Crystal	Case	Method	Bader charge of Ge (ground state) [e]	Bader charge of Ge (with the core hole, counting its charge) [e]
clean (100) surface of germanium with p(2×2) ordering of buckled dimers	surface Ge atom (bonded to 3 Ge, and to Ta of the adsorbate; 0.4 Å below the adsorbate-free surface's top heavy atom) beside intact adsorbed TaCl5, coverage 0.78 per nm²	r2SCAN on r2SCAN+rVV10 geometries	-0.10	-0.42